{"compound": "(100)-oriented Ge5Si surface", "space_group": "C2/m, no. 12", "system": "11.9-Å-thick slab passivated with hydrogen", "method": "GGA-PBEsol", "E_surf with the bulk solid and H2 molecules as reference states [J m⁻²]": 0.316}
{"compound": "(100)-oriented Mo2Nb6Ta surface", "space_group": "C2/m, no. 12", "system": "thickness t = 9.7 Å", "method": "HSEsol", "calculated electronic band gap [eV]": 0.00}
{"compound": "Al8Fe4U", "space_group": "C2/m, no. 12", "system": "cadmium dopant on an aluminum site (CdAl) (12-fold site), 1-in-16 replacement", "method": "HSE06 hybrid DFT", "density of states within about 0.4 eV of the Fermi energy [states/eV per atom]": 0.327, "spin polarization P close to the Fermi level [%]": -16.08, "total magnetization of the cell [μ_B]": 21.99, "largest local magnetic moment (spin contribution) [μ_B]": 2.619}
{"compound": "VB3", "space_group": "C2/m, no. 12", "method": "GGA-PBEsol", "cell volume per atom [Å^3/atom]": 7.6}
{"compound": "α-MoNiO4", "space_group": "C2/m, no. 12", "system": "aluminum dopant on a nickel site (AlNi) (site 1 of 2), 1-in-4 replacement", "method": "LDA+SOC", "total magnetization of the cell [μ_B]": 4.991, "largest local magnetic moment (spin contribution) [μ_B]": 1.360, "largest magnitude of the atomic orbital moment μL [μ_B]": 0.150}
{"compound": "Ti5C3Si2 MAX phase", "system": "tantalum dopant on a titanium site (TaTi) (site 1 of 3), 1-in-20 replacement", "method": "GGA-PBEsol", "substitutional energy [eV]": 0.11}
{"compound": "(10-10)-oriented Cd2Pb4Se5Te surface", "space_group": "P-3m1, no. 164", "system": "thickness t = 7.4 Å", "method": "TASK", "electron affinity [eV]": 3.19}
{"compound": "Y3Sb2Te", "system": "(10-10) film, about 11 Å thick ({211} on the underlying cubic axes)", "method": "rev-vdW-DF2", "density of states within about 0.2 eV of the Fermi energy [states/eV per atom]": 0.725}
{"compound": "Au2Pt", "space_group": "I4/mmm, no. 139", "system": "neutral platinum vacancy (VPt), 27-atom cell, Au-rich growth conditions", "method": "r2SCAN+SOC", "remark": "doubtful: it includes the strain energy of another functional's geometry", "formation energy [eV]": 0.66}
{"compound": "Ag3Al", "space_group": "C2/c", "system": "(001) surface, 7.0 Å film", "method": "HSEsol", "remark": "doubtful", "work function [eV]": 4.69}
{"compound": "(110)-oriented Pt3S4Te2 surface", "space_group": "C2/m, no. 12", "system": "thickness t = 11.3 Å", "method": "GGA-PBEsol", "density of states within about 0.2 eV of the Fermi energy [states/eV per atom]": 0.398}
{"compound": "VW2Ta2C5", "space_group": "I4/mmm, no. 139", "method": "GGA-PBEsol", "density of states within about 0.2 eV of the Fermi energy [states/eV per atom]": 0.464, "Hill-averaged shear modulus GH [GPa]": 211.6, "polycrystalline Young's modulus (Hill) [GPa]": 529.0, "single-crystal elastic constant C11 [GPa]": 624.3, "single-crystal elastic constant C12 [GPa]": 287.9, "single-crystal elastic constant C13 [GPa]": 151.6}
{"compound": "(100)-oriented zircon-type CrEuO4 surface", "system": "thickness t = 10.9 Å", "method": "GGA-PBEsol", "calculated electronic band gap [eV]": 0.00}
{"compound": "Ca3SrBa4", "space_group": "P4/mmm, no. 123", "system": "neutral barium vacancy (VBa), pure-element reservoirs, 32-atom supercell", "method": "r2SCAN+D3(BJ)", "formation energy [eV]": 1.28}
{"compound": "In4Cu2Sr3", "space_group": "C2/m, no. 12", "method": "PET-MAD-S 1.6 (machine-learned potential)", "compression modulus [GPa]": 39}
{"compound": "(110)-oriented InZnBa2 surface", "space_group": "Fm-3m, no. 225", "system": "thickness t = 11.6 Å", "method": "HSE06 hybrid DFT", "density of states within about 0.2 eV of the Fermi energy [states/eV per atom]": 0.715}
{"compound": "(001)-oriented PdSr2Ba surface", "space_group": "Cmcm, no. 63", "system": "thickness t = 20.7 Å", "method": "HSE12s", "remark": "doubtful: it includes the strain energy of another functional's geometry", "surface energy per unit area [J m⁻²]": 0.33}
{"compound": "Ga4P3Sb", "space_group": "I-42m, no. 121", "method": "r2SCAN meta-GGA", "calculated smallest valence-to-conduction band gap at the same k-point [eV]": 1.249}
{"compound": "ZnTaTi2", "space_group": "P4/mmm, no. 123", "method": "r2SCAN meta-GGA", "density of states within about 0.2 eV of the Fermi energy [states/eV per atom]": 1.262, "mean carrier speed at the Fermi energy [10⁵ m/s]": 2.876}
{"compound": "(11-20)-oriented ZnSrOTe surface", "space_group": "P63mc, no. 186", "system": "thickness t = 6.2 Å", "method": "GGA-PBEsol", "IP [eV]": 4.82}
{"compound": "(010)-oriented Pd4InSb3 surface", "space_group": "Imm2, no. 44", "system": "thickness t = 11.2 Å", "method": "r2SCAN meta-GGA", "surface energy per unit area [J m⁻²]": 1.08}
{"compound": "(110)-oriented C54-TiSi2 surface", "system": "thickness t = 6.2 Å", "method": "optB88-vdW", "remark": "doubtful: it includes the strain energy of another functional's geometry", "surface energy per unit area [J m⁻²]": 1.99}
{"compound": "Au4Pt", "space_group": "I4/m, no. 87", "method": "HSE06 hybrid DFT", "remark": "doubtful: it includes the strain energy of another functional's geometry", "heat of formation [eV per atom]": 0.01}
{"compound": "In4Ni2LuY", "space_group": "Amm2, no. 38", "method": "HSE06 hybrid DFT", "density of states within about 0.4 eV of the Fermi energy [states/eV per atom]": 0.331, "highest zone-center phonon frequency of the computed cell [cm⁻¹]": 198.5, "mixing energy relative to YNiIn2 and LuNiIn2 in the Cmcm structure [meV/atom]": -0.248}